Simulation summary

rev-vdW-DF2 predicts that atomic C adsorbed on ferromagnetic Co(0001) (C at 2.1 at./nm², strongest binding site) has a lowest of three vibrational eigenfrequencies with only the C atom free to move of 479 1/cm, a C vibrational frequency (second highest of three modes, frozen lattice) of 484 1/cm and a ν_max(C) (highest of 3 modes, fixed host) of 583 1/cm.
r²SCAN predicts that an extra C atom in amorphous Ta4N (in one cell, at the highest saddle of the easiest endless path, with nearby atoms Ta 2.00, Ta 2.04, Ta 2.08, Ta 2.11 Å away) (remark: a learned potential made the glass; no mode is imaginary here, as the unstable one also moves the host) has a vibration frequency of the softest of the three carbon modes in a static host of 337 1/cm, a second-highest of the three vibrational frequencies of C in the frozen host of 598 1/cm and a carbon vibrational wavenumber in the fixed host (highest of three modes) of 665 1/cm.
r²SCAN predicts that an excess carbon atom in a-Ta50Si20N30 (single model cell, deepest site, distances to Ta of 2.16, 2.19, 2.21, 2.21, 2.26, 2.76 Å) (remark: a most stable site has a host atom moved to another place, and a lower one may have been missed; a learned potential made the glass) has a vibration frequency of the softest of the three carbon modes in a static host of 396 1/cm, a second-highest of the three vibrational frequencies of C in the frozen host of 608 1/cm and a carbon vibrational wavenumber in the fixed host (highest of three modes) of 658 1/cm.